Simulation summary

Cd5SnS4Se2 in P-3m1 by SCAN+rVV10 -> computed band gap 0.00 eV
Ti3Pt4 in I4/mmm, under uniaxial strain of -0.8% in the [100] direction by HSE -> computed band gap 0.00 eV
HfTiZnIn in P4mm by MS-B86bl -> density of states within about 0.2 eV of the Fermi level 0.976 states/eV per atom, mean Fermi velocity 2.654 10⁵ m/s
calcite calcium carbonate in R-3c, (10-10) biaxial strain, ε = +2.25% by GW (G₀W₀@HSE06) -> computed band gap 8.49 eV
MnAu5 in Cmmm, lattice fixed to that of MnPd5 by r²SCAN -> net moment 0.73 μB per atom
Ca2N2F in C2/c by PET-OMat-S (machine-learned potential) (remark: without LO-TO splitting) -> top optical phonon 1214 cm⁻¹
NiPdP in P-62m by optB86b-vdW -> density of states within about 0.2 eV of the Fermi level 0.651 states/eV per atom
Pb3PO4F3 in P1 by GGA-PBEsol -> elastic Debye temperature 160.4 K
YTiHfIr2 in I-4m2 by PET-OMat-S (machine-learned potential) (remark: without LO-TO splitting) -> top optical phonon 254 cm⁻¹
CoNiGe2Si2 in R-3m by PET-OMat-S (machine-learned potential) (remark: without LO-TO splitting) -> top optical phonon 308 cm⁻¹
BaPtH4 in Immm by r²SCAN -> volume 14.2 Å³ per atom
NiAl2 in I4/mcm by PBEsol+DMFT -> largest lasting moment of a d shell in the paramagnet 0.000 μB, largest instantaneous moment of a d shell 0.948 μB, mass enhancement of the quasiparticles 1.062
Cu2AgAu in P2/m by r²SCAN -> mean distance from the Cu site to its 12 nearest neighbours 2.751 Å
MgGaAl in I4mm by rev-vdW-DF2 -> energy of formation -0.03 eV per atom
AgRu7 in P4/mmm, lattice fixed to that of AgCu7 by HSE -> lowest optical phonon at the zone centre (negative if imaginary) 97.34 cm⁻¹
HfNbC in Pmn2_1 by r²SCAN+SOC -> volume 15.2 Å³ per atom
AgZnAlTe3 in Cm by HSE -> volume 30.3 Å³ per atom
SnMoS4 in R3m by MACE-MPA-0 (machine-learned potential) (remark: doubtful: it includes the strain energy of another functional's geometry) -> energy of formation -0.37 eV per atom
W3Ag in Cmmm by DFT-LDA -> volume 15.5 Å³ per atom
BaMn2Bi2 in I4/mmm, at 1.5 GPa by GGA-PBEsol -> net moment 0.00 μB per atom
CaInSeS in R3m by HSE -> density of states within about 0.2 eV of the Fermi level 0.587 states/eV per atom, mean Fermi velocity 2.777 10⁵ m/s, shear modulus (Hill average) 24.08 GPa, Young's modulus (Hill average) 62.56 GPa, elastic constant C11 72.62 GPa, elastic constant C12 39.68 GPa
InAl2Ga3N6 in P1 by MN15-L -> mean electron mass 0.21 electron masses
VFePt2 in P4/mmm by GGA-PBEsol (remark: doubtful) -> net moment 0.23 μB per atom
Gd3RbNa2S6 in C2/m by r²SCAN -> bulk modulus 45 GPa